DFT results

PBEsol on HSE06 geometries predicts that an O vacancy with added 2 F (charge 0; 1.3 Å into the amorphous InGaZn4O7 from the interface; nearest its centre are F at 0.9 Å, F at 1.5 Å and Zn at 1.8 Å) in a stack of a-HfO$_2$-coated a-InGaZn$_4$O$_7$ (remark: atoms' shifts narrowly missed their lab check; one small model of the interface) has an initial-state ΔBE(O 1s) due to the defect (avg. of 2 atoms, 3.5 Å from defect center) of 0.01 eV, an initial-state O 1s binding energy shift due to the defect, for a single atom 3.6 Å from the defect centre of -0.17 eV, an initial-state Zn 2p binding energy shift due to the defect, for a single atom 3.7 Å from the defect centre of -0.06 eV, an initial-state Ga 2p binding energy shift due to the defect, for a single atom 3.8 Å from the defect centre of -0.07 eV, an initial-state O 1s binding energy shift due to the defect, for a single atom 3.9 Å from the defect centre of 0.03 eV and an initial-state O 1s binding energy shift due to the defect, for a single atom 4.3 Å from the defect centre of -0.21 eV.

PBEsol on HSE06 geometries gives an O vacancy with added 2 F (charge 0; 2.4 Å into the amorphous Al2O3 from the interface; nearest its centre are F at 1.8 Å, O at 1.8 Å and Al at 1.8 Å) in a stack of amorphous Al2O3 on amorphous InGaZnO4 (remark: atoms' shifts narrowly missed their lab check; one small model of the interface) an initial-state O 1s binding energy shift due to the defect, for a single atom 4.3 Å from the defect centre of 0.06 eV, an initial-state O 1s binding energy shift due to the defect, for a single atom 4.4 Å from the defect centre of -0.13 eV, an initial-state Al 2p binding energy shift due to the defect, for a single atom 4.7 Å from the defect centre of -0.15 eV, a defect-induced O 1s core-level binding energy shift (initial-state approximation, single atom at 5.6 Å from the defect centre, lower-valued of 2 groups there) of -0.27 eV, a defect-induced initial-state O 1s binding-energy shift for one atom 5.6 Å from the defect center (higher-valued of 2 site types at that distance) of -0.21 eV and an initial-state O 1s binding energy shift due to the defect, for a single atom 5.8 Å from the defect centre of 0.00 eV.

PBEsol on HSE06 geometries gives interstitial H (charge 0; spin moment 1 μB; 1.4 Å into the amorphous SiO2 from the Si/SiO2 interface at the channel's upper face; nearest its centre are H at 0.0 Å, Si at 1.5 Å and O at 2.5 Å) in a stack of HfO2/SiO2 on Si(001) (remark: atoms' shifts narrowly missed their lab check; one small model of the interface) an initial-state O 1s binding energy shift due to the defect, for a single atom 4.2 Å from the defect centre of 0.02 eV.

PBEsol on r2SCAN geometries predicts that Al on Hf's site (2.9 Å into the amorphous HfO2 from the electrode's outer plane; nearest its centre are Al at 0.0 Å, O at 1.7 Å and O at 1.8 Å) in a stack of amorphous HfO2 between Ti3AlC(001) electrodes (remark: atoms' shifts narrowly missed their lab check; one small model of the interface; includes a wider rearrangement of the stack; the stack's own moments are left out) has an initial-state O 1s binding energy shift due to the defect, for a single atom 1.7 Å from the defect centre of -0.12 eV, a defect-induced chemical shift of the oxygen 1s binding energy (initial state, one atom, 3rd highest value among 3 environments at 1.8 Å from the defect centre) of 0.07 eV, an initial-state O 1s BE shift due to the defect for the atom with the 2nd highest of 3 distinct values 1.8 Å from its center of 0.15 eV, an initial-state O 1s core-electron binding energy shift (ΔCEBE) induced by the defect on one atom lying 1.8 Å from its centre, the highest in value of 3 classes at that radius of 0.56 eV, a defect-induced Hf 4f core-level binding energy shift (initial-state approximation, single atom at 3.1 Å from the defect centre, lower-valued of 2 groups there) of 0.18 eV and a defect-induced initial-state Hf 4f binding-energy shift for one atom 3.1 Å from the defect center (higher-valued of 2 site types at that distance) of 0.41 eV.

PBEsol on HSE06 geometries gives an N vacancy (charge 0; spin moment 1 μB; 0.4 Å into the amorphous Si4O5N2 from the interface; nearest its centre are Si at 1.4 Å, Si at 1.5 Å and Si at 2.0 Å) in a stack of Si$_4$O$_5$N$_2$/Si(001) (remark: atoms' shifts narrowly missed their lab check; one small model of the interface) an initial-state O 1s binding energy shift due to the defect, for a single atom 3.5 Å from the defect centre of 0.06 eV, an initial-state Si 2p binding energy shift due to the defect, for a single atom 3.7 Å from the defect centre of 0.09 eV, an initial-state contribution to the defect-induced Si 2p binding-energy shift ΔE$_B$, averaged over 2 atoms 3.8 Å from the defect center (algebraically lower of 2 distinct shifts at that distance) of 0.00 eV and a defect-induced initial-state Si 2p binding-energy shift for one atom 3.8 Å from the defect center (higher-valued of 2 site types at that distance) of 0.08 eV.

PBEsol on HSE06 geometries predicts that a Ge dangling bond (backed by three Ge) with added F (charge 0; 0.1 Å into the amorphous HfO2 from the interface; nearest its centre are F at 0.9 Å, Ge at 0.9 Å and Ge at 2.6 Å) in a stack of HfO$_2$/Ge(001) (remark: atoms' shifts narrowly missed their lab check; one small model of the interface; includes a wider rearrangement of the stack; atoms move off their sites) has a defect-induced initial-state O 1s binding-energy shift for one atom 3.2 Å from the defect center (higher-valued of 2 site types at that distance) of 0.91 eV, an initial-state O 1s binding energy shift due to the defect, for a single atom 3.3 Å from the defect centre of 0.17 eV, an initial-state Ge 2p binding energy shift due to the defect, for a single atom 3.6 Å from the defect centre of 0.00 eV, an initial-state O 1s binding energy shift due to the defect, for a single atom 3.6 Å from the defect centre of -0.09 eV, an initial-state O 1s binding energy shift due to the defect, for a single atom 3.7 Å from the defect centre of 0.20 eV and an initial-state Hf 4f binding energy shift due to the defect, for a single atom 3.8 Å from the defect centre of 0.34 eV.

PBEsol on r2SCAN geometries gives an O vacancy (1.9 Å into the monoclinic HfO2(010) from the electrode's outer plane; nearest its centre are Hf at 2.0 Å, Hf at 2.0 Å and W at 2.0 Å) in a stack of monoclinic HfO2(010) between W(110) electrodes with 5.6 more O per nm² (remark: atoms' shifts narrowly missed their lab check; one small model of the interface) an initial-state O 1s binding energy shift due to the defect, for a single atom 2.9 Å from the defect centre of 0.15 eV, an initial-state W 4f binding energy shift due to the defect, for a single atom 3.0 Å from the defect centre of 0.07 eV, an initial-state ΔBE(O 1s) due to the defect (avg. of 2 atoms, 3.1 Å from defect center) of 0.04 eV, a defect-induced W 4f core-level binding energy shift (initial-state approximation, single atom at 3.2 Å from the defect centre, lower-valued of 2 groups there) of 0.06 eV, a defect-induced initial-state W 4f binding-energy shift for one atom 3.2 Å from the defect center (higher-valued of 2 site types at that distance) of 0.13 eV and an initial-state ΔBE(O 1s) due to the defect (avg. of 2 atoms, 3.3 Å from defect center) of -0.03 eV.

PBEsol on HSE06 geometries gives an O vacancy with added H (charge +3; 3.0 Å into the amorphous InGaZnO4 from the interface; nearest its centre are H at 0.0 Å, O at 1.0 Å and Zn at 2.4 Å) in a stack of a-SiO$_2$-coated a-InGaZnO$_4$ (remark: atoms' shifts narrowly missed their lab check; one small model of the interface; includes a wider rearrangement of the stack; an unsure alignment; atoms move off their sites; the passivant doesn't stay bonded at the defect) an initial-state O 1s BE shift due to the defect for the atom with the 2nd highest of 3 distinct values 3.0 Å from its center of 0.03 eV, an initial-state O 1s core-electron binding energy shift (ΔCEBE) induced by the defect on one atom lying 3.0 Å from its centre, the highest in value of 3 classes at that radius of 0.76 eV, an initial-state O 1s binding energy shift due to the defect, for a single atom 3.1 Å from the defect centre of 0.65 eV, an initial-state In 3d binding energy shift due to the defect, for a single atom 3.2 Å from the defect centre of 0.02 eV, an initial-state O 1s binding energy shift due to the defect, for a single atom 3.3 Å from the defect centre of -0.21 eV and an initial-state In 3d binding energy shift due to the defect, for a single atom 3.3 Å from the defect centre of 0.14 eV.

PBEsol on HSE06 geometries predicts that a Si dangling bond (backed by three Si, a centre of the Pb family) (charge -1; 0.5 Å into the Si0.75Ge0.25 from the interface; nearest its centre are Si at 0.0 Å, Si at 2.3 Å and Si at 2.3 Å) in a stack of SiO2 on Si0.75Ge0.25(110) strained to Si (remark: atoms' shifts narrowly missed their lab check; one small model of the interface) has an initial-state O 1s binding energy shift due to the defect, for a single atom 3.6 Å from the defect centre of -0.29 eV, an initial-state contribution to the defect-induced Si 2p binding-energy shift ΔE$_B$, averaged over 3 atoms 3.8 Å from the defect center (algebraically lower of 2 distinct shifts at that distance) of -0.37 eV, a defect-induced initial-state Si 2p binding-energy shift for one atom 3.8 Å from the defect center (higher-valued of 2 site types at that distance) of -0.32 eV, an initial-state Ge 2p binding energy shift due to the defect, for a single atom 3.8 Å from the defect centre of -0.33 eV, an initial-state Si 2p binding energy shift due to the defect, for a single atom 3.9 Å from the defect centre of -0.30 eV and an initial-state O 1s binding energy shift due to the defect, for a single atom 3.9 Å from the defect centre of -0.31 eV.

PBEsol on HSE06 geometries gives an O vacancy (charge +2; 1.1 Å into the amorphous In3GaZn2O8 from the interface; nearest its centre are O at 2.1 Å, Zn at 2.2 Å and In at 2.2 Å) in a stack of a-Al$_2$O$_3$-coated a-In$_3$GaZn$_2$O$_8$ (remark: atoms' shifts narrowly missed their lab check; one small model of the interface; includes a wider rearrangement of the stack) an initial-state O 1s binding energy shift due to the defect, for a single atom 2.1 Å from the defect centre of 1.05 eV, an initial-state Zn 2p binding energy shift due to the defect, for a single atom 2.2 Å from the defect centre of 0.59 eV, an initial-state In 3d binding energy shift due to the defect, for a single atom 2.2 Å from the defect centre of 0.77 eV, an initial-state O 1s binding energy shift due to the defect, for a single atom 2.6 Å from the defect centre of 0.76 eV, an initial-state O 1s binding energy shift due to the defect, for a single atom 2.7 Å from the defect centre of 0.75 eV and an initial-state Ga 2p binding energy shift due to the defect, for a single atom 2.9 Å from the defect centre of 0.56 eV.

PBEsol on HSE06 geometries gives an O vacancy with added 2 H (charge -2; 1.1 Å into the amorphous HfO2 from the interface; nearest its centre are H at 0.9 Å, H at 1.1 Å and Hf at 1.6 Å) in a stack of amorphous HfO2 on amorphous SiO2 (remark: atoms' shifts narrowly missed their lab check; one small model of the interface) an initial-state O 1s binding energy shift due to the defect, for a single atom 3.3 Å from the defect centre of -0.29 eV, an initial-state O 1s binding energy shift due to the defect, for a single atom 3.6 Å from the defect centre of -1.01 eV, an initial-state Hf 4f binding energy shift due to the defect, for a single atom 3.6 Å from the defect centre of -0.43 eV, an initial-state Hf 4f binding energy shift due to the defect, for a single atom 3.7 Å from the defect centre of -0.41 eV, an initial-state Si 2p binding energy shift due to the defect, for a single atom 3.8 Å from the defect centre of -0.75 eV and an initial-state O 1s binding energy shift due to the defect, for a single atom 4.5 Å from the defect centre of -0.27 eV.

PBEsol on HSE06+D3(BJ) geometries gives interstitial H (charge +1; 1.7 Å into the amorphous HfO2 from the interface; nearest its centre are H at 0.0 Å, O at 1.0 Å and O at 2.0 Å) in a stack of amorphous HfO2 on monolayer WSe2 (remark: atoms' shifts narrowly missed their lab check; one small model of the interface; includes a wider rearrangement of the stack) an initial-state O 1s binding energy shift due to the defect, for a single atom 2.8 Å from the defect centre of 0.22 eV, an initial-state O 1s binding energy shift due to the defect, for a single atom 3.2 Å from the defect centre of 0.17 eV, a defect-induced O 1s core-level binding energy shift (initial-state approximation, single atom at 3.3 Å from the defect centre, lower-valued of 2 groups there) of 0.17 eV, a defect-induced initial-state O 1s binding-energy shift for one atom 3.3 Å from the defect center (higher-valued of 2 site types at that distance) of 0.33 eV, an initial-state O 1s binding energy shift due to the defect, for a single atom 3.4 Å from the defect centre of 0.14 eV and a defect-induced O 1s core-level binding energy shift (initial-state approximation, single atom at 3.6 Å from the defect centre, lower-valued of 2 groups there) of 0.12 eV.

PBEsol on HSE06 geometries gives an O vacancy (charge +2; 2.2 Å into the amorphous InGaZn4O7 from the interface; nearest its centre are Zn at 2.4 Å, Zn at 2.4 Å and Zn at 2.5 Å) in a stack of a-Al$_2$O$_3$-coated a-InGaZn$_4$O$_7$ (remark: atoms' shifts narrowly missed their lab check; one small model of the interface) an initial-state O 1s binding-energy shift caused by the defect (one atom 3.6 Å from the defect's centre, the 4th highest in value of 4 sorts there) of 0.38 eV, a defect-induced chemical shift of the oxygen 1s binding energy (initial state, one atom, 3rd highest value among 4 environments at 3.6 Å from the defect centre) of 0.50 eV, an initial-state O 1s BE shift due to the defect for the atom with the 2nd highest of 4 distinct values 3.6 Å from its center of 0.59 eV, an initial-state O 1s core-electron binding energy shift (ΔCEBE) induced by the defect on one atom lying 3.6 Å from its centre, the highest in value of 4 classes at that radius of 0.71 eV and an initial-state Al 2p binding energy shift due to the defect, for a single atom 3.6 Å from the defect centre of 0.52 eV.

PBEsol on HSE06 geometries predicts that interstitial H (charge +1; 0.1 Å into the amorphous Al2O3 from the interface; nearest its centre are H at 0.0 Å, O at 1.0 Å and O at 2.1 Å) in a stack of β-phase Ga$_2$O$_3$($\bar{2}$01) with an amorphous Al$_2$O$_3$ overlayer (remark: atoms' shifts narrowly missed their lab check; one small model of the interface; the glass has partly ordered) has a defect-induced O 1s core-level binding energy shift (initial-state approximation, single atom at 3.5 Å from the defect centre, lower-valued of 2 groups there) of 0.33 eV, a defect-induced initial-state O 1s binding-energy shift for one atom 3.5 Å from the defect center (higher-valued of 2 site types at that distance) of 0.43 eV, an initial-state Al 2p binding energy shift due to the defect, for a single atom 3.5 Å from the defect centre of 0.46 eV and an initial-state O 1s binding energy shift due to the defect, for a single atom 3.6 Å from the defect centre of 0.43 eV.

PBEsol on r2SCAN geometries predicts that interstitial N (0.9 Å outside the electrode's outer plane; nearest its centre are N at 0.0 Å, Pt at 2.0 Å and Pt at 2.0 Å) in a stack of Pt(111)/a-HfO$_2$/Pt(111) (remark: atoms' shifts narrowly missed their lab check; one small model of the interface; the stack has a lower, rebuilt form) has an initial-state O 1s binding energy shift due to the defect, for a single atom 3.1 Å from the defect centre of 0.03 eV, an initial-state Pt 4f binding energy shift due to the defect, for a single atom 3.2 Å from the defect centre of -0.13 eV, an initial-state Hf 4f binding energy shift due to the defect, for a single atom 3.2 Å from the defect centre of 0.07 eV, an initial-state ΔBE(Pt 4f) due to the defect (avg. of 2 atoms, 3.4 Å from defect center) of -0.10 eV, an initial-state Pt 4f binding energy shift due to the defect, for a single atom 3.6 Å from the defect centre of -0.05 eV and a defect-induced Pt 4f core-level binding energy shift (initial-state approximation, single atom at 3.7 Å from the defect centre, lower-valued of 2 groups there) of -0.06 eV.

PBEsol on HSE06+D3(BJ) geometries gives an O dangling bond (backed by two Al) (charge +1; 0.1 Å into the amorphous Al2O3 from the interface; nearest its centre are O at 0.0 Å, S at 1.5 Å and Al at 1.9 Å) in a stack of amorphous Al2O3 on monolayer MoS2 (remark: atoms' shifts narrowly missed their lab check; one small model of the interface; includes a wider rearrangement of the stack; atoms move off their sites; the defect has rebonded away from its first site) an initial-state O 1s binding energy shift due to the defect, for a single atom 0.0 Å from the defect centre of 1.76 eV, an initial-state S 2p binding energy shift due to the defect, for a single atom 1.5 Å from the defect centre of 2.42 eV, an initial-state Al 2p binding energy shift due to the defect, for a single atom 1.9 Å from the defect centre of 0.74 eV, an initial-state O 1s binding energy shift due to the defect, for a single atom 2.6 Å from the defect centre of 0.52 eV, an initial-state O 1s binding energy shift due to the defect, for a single atom 2.7 Å from the defect centre of 0.55 eV and an initial-state O 1s binding energy shift due to the defect, for a single atom 2.8 Å from the defect centre of 0.31 eV.